DFT results

With r2SCAN+rVV10, we obtain for MnAg (Pm-3m) (remark: not the ground state) a volume per atom of 16 Å³ per atom.
Calculations on rock-salt NaF (Fm-3m) with GGA-PBEsol yield an E_f of -2.7 eV/atom. Measurements on it find a formation enthalpy of -137.1 kcal/mol (villiaumite).